Computed values

ScCp3 adsorbed on α-cristobalite SiO2(101) with 4.9 single silanols per nm², molecularly adsorbed at 0.61 per nm²; RPBE-D3//r2SCAN+rVV10 (remark: the same calculation in r2SCAN+rVV10 missed its lab check; partly dissociated, with a bond stretched by over 18%); E_ads (negative for stable adsorption) -1.10 eV
InGaZnO4 quenched into the amorphous state at 3 K ps⁻¹, O atom (bonded to 3 In and 1 Zn; 3.47 Å from the defect) at interstitial H (charge +1; as a hydroxyl; nearest metals Zn at 2.5 Å, In at 2.6 Å, Ga at 2.9 Å, Zn at 2.9 Å and Zn at 3.1 Å); HSE06 on r2SCAN geometries (remark: such values missed their lab check; a learned potential made the glass; includes a lasting rearrangement of the glass); ¹⁷O quadrupolar coupling constant C_Q -3.15 MHz